First-principles data

tetragonal Au₂ZrSn (P4/mmm) was studied in r2SCAN, where its states at Fermi level with spin-orbit coupling equals 0.55 per eV per atom.

Within r2SCAN, tetragonal La₂Pd₄CuSb₃ (P-4m2) is found to have a states at Fermi level with spin-orbit coupling of 0.35 per eV per atom.

tetragonal Sc₂TaFe (P4mm) was studied in r2SCAN, where its states at Fermi level with spin-orbit coupling equals 0.99 per eV per atom and its cohesive energy with spin-orbit coupling equals 4.98 eV/atom.

Within r2SCAN, monoclinic La₃YIr₂ (C2/m) is found to have a states at Fermi level with spin-orbit coupling of 0.76 per eV per atom and a cohesive energy with spin-orbit coupling of 5.40 eV/atom.